According to PBE, the (100) facet of orthorhombic TiSi (Cmmm) (3.6 Å film) (remark: doubtful: it includes the strain energy of another functional's geometry) has a surface energy σ of 1.5 J m-2.
At the PBEsol level, tetragonal ordered Ta0.5Nb0.5C (P4/mmm) shows an E_f of -0.7 eV/atom.
At the r²SCAN+rVV10 level, SnGe2SSe2 (P3m1) (remark: doubtful: the gap is so narrow that the bands may be inverted) shows a harmonic average of the effective mass of holes over crystal directions of 0.188 m₀.
According to PBEsol, a neutral V_N center (site 2 of 6) in trigonal Ga2AlN3 (P3m1) (48-atom cell) (remark: doubtful) has a total spin magnetic moment of the cell of 0.250 Bohr magnetons and a largest on-site spin moment of 0.015 Bohr magnetons.
At the MACE-MPA-0 (machine-learned potential) level, a neutral V_Rb center in tetragonal RbMnSb (P4/nmm) (under -1.5% of biaxial strain in the (001) plane (on the ordered crystal's own axes), 24-atom cell, from the pure elements) shows a defect formation energy of 0.7 eV.
At the r²SCAN+D3(BJ) level, monoclinic ordered GaTe0.25Se0.75 (Cm) shows an average nearest-neighbor distance around Te (CN = 3) of 2.620 Å.
At the PBEsol+D3(BJ)+U level, the (001) facet of orthorhombic ordered Mg0.6Zn0.4O (Immm) (15.1 Å film) (remark: doubtful: it includes the strain energy of another functional's geometry) shows a surface energy σ of 2.4 J m-2.
According to MACE-MPA-0 (machine-learned potential), monoclinic Mg2CdZn3O6 (C2) has an aggregate shear-wave velocity V_S of 2.752 km s⁻¹ and a θ_D^el of 392.0 K.
According to LDA, a neutral Ti_Ru center in L21 TiRu2Al (32-atom cell) (remark: doubtful) has an electronic DOS in a window of about ±0.4 eV centered on the Fermi energy of 0.598 states/eV per atom.
According to PBEsol, an As_Ge center in orthorhombic Co2Ge (Pnma) (12.5% As) has a unit cell dimension a of 4.965 Å, a b-axis lattice constant of 3.760 Å, a c lattice constant of 7.130 Å, an average nearest-neighbor distance at the 10-coordinate dopant site of 2.427 Å and a relative change in volume per atom of 0.106 %.
At the PET-OMat-S (machine-learned potential) level, orthorhombic Hf3C2N (Immm) shows a B_0 of 247 GPa.
At the PBE level, the (11-20) facet of hexagonal ordered Ta0.5Nb0.5N (P-6m2) (7.4 Å film) shows an electronic DOS in a window of about ±0.2 eV centered on the Fermi energy of 0.481 states/eV per atom.
At the PBE+D3(BJ) level, the (11-20) facet of rhombohedral Al2NP (R3m) (3.4 Å film) shows a valence band maximum below the vacuum level of 5.7 eV.
At the PBE level, tetragonal ordered Sr0.5Ca0.5HfO3 (I-42m) shows a volume of 14 A^3/atom.
According to PBEsol, the (110) surface of PdNi3 (Pmmm) (8.3 Å film) has an electronic DOS in a window of about ±0.2 eV centered on the Fermi energy of 1.714 states/eV per atom, a degree of spin polarisation around E_F of -81.02 % and a largest on-site spin moment of 0.793 Bohr magnetons.
At the PBEsol level, tetragonal HfAu2 (I4/mmm) shows a unit cell dimension a of 3.519 Å and a c lattice constant of 8.653 Å. In the lab, it shows a = 3.527, c = 8.663 Å (MoSi2 type).
At the LDA level, CuPt-ordered Ga0.5Al0.5As (remark: doubtful: it includes the strain energy of another functional's geometry) shows an E_f of -0.4 eV/atom.
According to PBE+rVV10L, orthorhombic Mn3FeRu2As3 (Amm2) (remark: doubtful: it includes the strain energy of another functional's geometry) has a ΔH_mix relative to MnFeAs (P-62m) and MnRuAs (P-62m) of 2.732 meV per atom.
At the MACE-MPA-0 (machine-learned potential) level, the (110) facet of cubic CsRbSnBr6 (F-43m) (3.9 Å film) shows a surface energy σ of 0.1 J m-2.
According to r²SCAN, a neutral V_C center (site 5 of 5) in 15R-SiC (70-atom cell) has a total spin magnetic moment of the cell of 2 Bohr magnetons and a largest on-site spin moment of 0.108 Bohr magnetons.
At the PBE level, monoclinic ordered InP0.5Sb0.5 (Cm) shows a unit cell dimension a of 14.72 Å, a b-axis lattice constant of 4.446 Å, a c lattice constant of 7.726 Å, a crystallographic density D_x of 5.101 g/cm^3, an average distance from each atom to its closest neighbor of 2.657 Å and a β (conventional cell) of 100.1 deg.
At the vdW-DF-cx level, a neutral V_S center (next to 4 Al) in cubic AgAl5S8 (F-43m) (28-atom cell, from the pure elements) (remark: doubtful: it includes the strain energy of another functional's geometry) shows a defect formation energy of 4.1 eV.
According to PBE, the (11-20) facet of hexagonal HfMoN2 (P-6m2) (5.9 Å film) has a work function φ of 4.0 eV.
According to RPBE, the (100) facet of monoclinic ordered NiGe0.5Si0.5 (P2_1) (9.1 Å film) has a work function φ of 4.3 eV.
At the PBEsol level, orthorhombic RbAg2I3 (Cmcm) shows an E_f of -0.8 eV/atom.
At the PBEsol level, Ti substituting for In in LiInO2 (I41/amd) (12.5% Ti) shows a unit cell dimension a of 4.282 Å, a c lattice constant of 9.543 Å, an average nearest-neighbor distance at the 6-coordinate dopant site of 2.009 Å and a relative change in volume per atom of 0.320 %.
At the LDA level, the (11-20) facet of rhombohedral NaNCO (R3m) (6.9 Å film) shows a calculated E_g (direct) of 4.627 eV.
At the PBE level, the (11-20) facet of wurtzite ZnS (P6_3mc) (5.7 Å film) shows a valence band maximum below the vacuum level of 6.2 eV. Experiment gives ZnS (phase not stated) an ionisation energy of 7.5 eV (photothreshold).
According to PET-MAD-S 1.6 (machine-learned potential), the (11-20) facet of trigonal LuF3 (P-3m1) (5.8 Å film) has a surface energy σ of 0.6 J m-2.
At the rev-vdW-DF2 level, the (10-10) facet of NiAs-type VP (13.4 Å film) shows a work function φ of 5.0 eV.
At the PBEsol level, the (100) facet of orthorhombic ordered Si0.5Ge0.5 (Imm2) (7.9 Å film, hydrogen-capped) shows a valence band maximum below the vacuum level of 4.6 eV.
According to PBE, a S_As center in rhombohedral SrCu4As2 (R-3m) (12.5% S) has an electronic DOS in a window of about ±0.4 eV centered on the Fermi energy of 0.234 states/eV per atom.